triclinic CuTiO3 (P-1) (start: r²SCAN) was studied in spin-polarised G₀W₀@r2SCAN (with r2SCAN+U's spin-orbit coupling added), where its fundamental gap from one-shot GW on top of r2SCAN with SOC included equals 2.50 eV, its CBM exchange splitting Δ_ex (G₀W₀/r²SCAN + SOC) equals 0.00 eV and its onset of unoccupied d states measured from the conduction band bottom (G0W0+SOC, r2SCAN starting point) equals 0.00 eV. Within spin-polarised G₀W₀@r2SCAN (with r2SCAN+U's spin-orbit coupling added), tetragonal ZrMoO4 (I41/amd) (start: r²SCAN) is found to have a fundamental gap from one-shot GW on top of r2SCAN with SOC included of 2.58 eV, a CBM exchange splitting Δ_ex (G₀W₀/r²SCAN + SOC) of 0.32 eV and an onset of unoccupied d states measured from the conduction band bottom (G0W0+SOC, r2SCAN starting point) of 0.00 eV.